[r2SCAN] B2Al4P5As [P3m1] (remark: doubtful): total (electronic + ionic) dielectric constant = 10.1
[r2SCAN] MgIn2SeS3 [P1], +1.2% uniaxial strain along [100]: total (electronic + ionic) dielectric constant = 8.2
[r²SCAN+D3(BJ)] MgCdO2 [R3m] (remark: doubtful): total (electronic + ionic) dielectric constant = 7.6
[PBEsol] RbLi2BN2 [I4/mmm], on the lattice of KLi2BN2: total (electronic + ionic) dielectric constant = 9.8
[PBEsol] LiBaSb [P-6m2] (remark: doubtful): total (electronic + ionic) dielectric constant = 22.0
[r2SCAN] CdIn2SiO6 [R3], on the lattice of ZnIn2SiO6: total (electronic + ionic) dielectric constant = 11.4
[PBEsol] Sc2InGa3N6 [Pm] (remark: doubtful): total (electronic + ionic) dielectric constant = 73.7
[r2SCAN] Rb2KTcO4 [I-4]: total (electronic + ionic) dielectric constant = 8.3
[PBEsol+D3(BJ)] Ba2BeN2 [I4/mmm], +0.75% uniaxial strain along [100] (remark: doubtful): total (electronic + ionic) dielectric constant = 39.2
[r2SCAN] CaZrSn2O7 [C2]: total (electronic + ionic) dielectric constant = 11.4
[PBEsol] Cs2HfCl4Br2 [I4/mmm]: total (electronic + ionic) dielectric constant = 7.2
[PBEsol] ScAgS2 [P-421m] (remark: doubtful): total (electronic + ionic) dielectric constant = 27.9